Simulation summary

We ran HSE on TlMgFe2Cl8 (space group P-1) and found that its calculated electronic band gap is 0.43 eV. We ran r²SCAN with HSE06 band edges on Nb on W's site in Y6WO12 (space group R-3) (in the growth that favours it most) and found that its midgap formation energy is -0.26 eV. We ran r²SCAN on V2Ni3Rh3 (space group #47) and found that its magnetic Curie temperature is 191 K, its molecular-field ordering temperature is 216 K, its Weiss temperature is 216 K and its energy span of the magnon dispersion is 264 meV. We ran r²SCAN with HSE06 band edges on a Pm_Ba center in Ba3V2O8 (space group #166) (Wyckoff position 6c at (0, 0, 0.21), growth conditions giving the defect its lowest formation energy) and found that its midgap formation energy is -0.05 eV.